{"compound": "magnesium scandium niobium nitride Mg4ScNb3N8", "space_group": "R-3m", "method": "r2SCAN meta-GGA", "shear modulus of elasticity [GPa]": 153, "E [GPa]": 371, "ν": 0.21, "calculated density [g/cm3]": 5.25, "bulk modulus under hydrostatic loading [GPa]": 212, "universal elastic anisotropy (AU)": 0.22}
{"compound": "cobalt manganese vanadium oxide Co3Mn3V2O16", "space_group": "P1", "method": "r2SCAN+U", "electron effective mass [m0]": 25.00}
{"compound": "Ag-Au compound Ag4Au5", "space_group": "I4/mmm", "method": "r2SCAN meta-GGA", "mean atoms-in-molecules (AIM) charge on Ag [e]": 0.22, "mean atoms-in-molecules (AIM) charge on Au [e]": -0.18}
{"compound": "Sr-Ga-Al compound Sr3Ga3Al", "space_group": "C2/m", "method": "r2SCAN meta-GGA", "electric field gradient Vzz at Al [×10²¹ V/m²]": -0.43, "EFG asymmetry parameter η at the Al site": 0.63, "absolute value of the nuclear quadrupole coupling constant of aluminum [MHz]": 1.51, "Al NQR frequency ν_NQR (highest line) [MHz]": 0.426}